First-principles data

| formula | case | theory | remark | result |
|---|---|---|---|---|
| low-cristobalite SiO2(101) (single-silanol coverage: 4.9 nm⁻²) | band of the antisymmetric C-H stretch of CH2 bonded to C and Mo (one mode per cell) at the reacting site after the step O-MoCl4* + BEt3 → O-MoEtCl3* + BEt2Cl (earlier: MoCl5 binds at O-H and loses Cl as HCl), A_cell = 1.6 nm² | r2SCAN+rVV10 | the product may have lower forms | mean length of the stretching bonds 1.088 Å; Cartesian force constant between the bond's two atoms (along the bond) 31.4 eV/Å² |
| SiFI3* → SiI3* + F* on Si-terminated HfSi(210) (b < c < a) | - | rev-vdW-DF2 | this method missed its lab check; an adsorbate has partly split; it probably has a faster way to split | activation barrier from the adsorbed reactant 1.38 eV |